DFT results

crystal	space group	system	method	remark	substitutional energy [eV]
Ag₂BiO₃	No. 34	P_O (site 1 of 3), 1 out of 12	OFR2	doubtful: it includes the strain energy of another functional's geometry	2.09
LiC2O2	C2/m	P substituting for C (site 2 of 2), 1 in 20	DFT-HSE06	-	0.90
VHf₂TaC₄	No. 166	Nb_Hf, 1 out of 8	r2SCAN+SOC	-	0.91
ThSi2-type YSi₂	No. 141	Sr_Y, 1 out of 10	DFT-PBEsol	-	0.84
Hf₆InN	No. 148	As_N, 1 out of 4	DFT-HSE06	-	3.53
HfTi₂NbN₄	No. 99	Cr_Ti (site 1 of 2), 1 out of 8	DFT-r2SCAN	doubtful: it includes the strain energy of another functional's geometry	2.76
Pd₄CuIn	No. 12	Zn_Pd (next to 2 Cu, 3 In and 7 Pd), 1 out of 24	DFT-r2SCAN	-	-0.39
TiTaAl₄	No. 63	Ag_Ti, 1 out of 6	TM	doubtful: it includes the strain energy of another functional's geometry	1.84
CaGa₄O₇	No. 15	Re_Ga (site 2 of 2), 1 out of 8	DFT-HSE06	doubtful	4.79
HfCu₂	No. 191	Ag_Cu, 1 out of 24	PET-OMAD-S (machine-learned potential)	-	0.36
MoAl5	C2/c	Y substituting for Mo, 1 in 6	DFT-r2SCAN	-	1.65
alpha-PbO2-type GeO2	Pbcn	Pb substituting for Ge, 1 in 8	WC	doubtful: it includes the strain energy of another functional's geometry	3.39
BaCuO2	P4/mmm	N substituting for O, 1 in 16	DFT-PBEsol	-	4.29
Ba5Nb4O15	P-3m1	Mn substituting for Nb (3-fold site), 1 in 4	DFT (LDA)	doubtful: it includes the strain energy of another functional's geometry	5.31
Y₅ZrN₆	No. 12	O_N (site 1 of 2), 1 out of 18	optPBE-vdW	-	-2.67
B11 TiAg	No. 129	Ta_Ti, 1 out of 16	AM05	doubtful: it includes the strain energy of another functional's geometry	0.51
Cu₂Ga₂STe₃	No. 5	Hg_Cu, 1 out of 8	DFT-HSE06	doubtful: it includes the strain energy of another functional's geometry	1.62
Zr2Ta2MoC5	Cm	Sn substituting for Ta (site 1 of 2), 1 in 6	DFT-HSE06	-	5.88
ZnAl₅S₈	No. 216	P_S (next to 3 Al and 1 Zn), 1 out of 32	DFT-HSE06	doubtful	0.30
Zr₂SnPtSe₈	No. 156	As_Se (site 3 of 8), 1 out of 32	PET-OMAD-S+D3(BJ) (machine-learned potential)	-	1.67
MgZr₅In₆	No. 2	Hf_Zr (next to 8 In, 1 Mg and 3 Zr), 1 out of 10	SevenNet-0 (machine-learned potential)	-	0.31
K2Cr2O7	C2/c	W substituting for Cr, 1 in 8	DFT-r2SCAN	-	-1.59
CaP	No. 189	Pb_P (site 1 of 2), 1 out of 18	optB86b-vdW	doubtful: it includes the strain energy of another functional's geometry	2.64
TiNb₁₀	No. 12	Ta_Nb (site 1 of 5), 1 out of 30	r2SCAN+rVV10	-	0.02